Calculations on the neutral V_Sr defect in Sr₂AuBi (#123) (32-atom supercell, referenced to the pure elements) with r2SCAN+SOC (remark: doubtful: it includes the strain energy of another functional's geometry) yield a formation energy of 2.3 eV.